h-BN (P63/mmc), +1% biaxial strain in the (0001) plane
functional: GW (G0W0@PBE)
calculated bandgap: 4.97 eV
measured: unstrained BN (hexagonal, P63/mmc): band gap 6.4 eV (approximate)

TaWSe4 (P-6m2), +1% biaxial strain in the (0001) plane
functional: rev-vdW-DF2
density of electronic states g(E) within roughly 0.2 eV on either side of the Fermi level: 0.437 states/eV per atom
strain-induced change in total energy: 2.651 meV atom⁻¹
half-trace of the in-plane stress tensor (compression negative): 2.052 GPa

Hf2Si3C4Ge (R3m)
functional: PBE
density of electronic states g(E) within roughly 0.2 eV on either side of the Fermi level: 0.174 states/eV per atom

K₃NaCrCl₆ (R3̄m)
functional: PBEsol
formation energy per atom: -1.63 eV/atom

Mg₃ZnO₄ (P4/mmm)
functional: PET-OMat-S+D3(BJ) (machine-learned potential)
structural energy difference relative to the R3̄m form: -0.56 meV atom⁻¹

trigonal Te (P3₁21), +1.5% biaxial strain in the (0001) plane
functional: LDA
softest optical mode frequency at q = 0 (negative if unstable): 80.83 cm^-1

InGaCl₂Br₂ (C2/m), +2% biaxial strain in the (100) plane
functional: rev-vdW-DF2
strain-induced change in total energy: 2.969 meV atom⁻¹
half-trace of the in-plane stress tensor (compression negative): 0.953 GPa

Ca2Hg3Sn (R-3m), on the lattice of Ca2Hg3Ge
functional: r2SCAN
remark: doubtful: the k-mesh, or the interpolation on it, may be too coarse
density of electronic states g(E) within roughly 0.2 eV on either side of the Fermi level: 0.421 states/eV per atom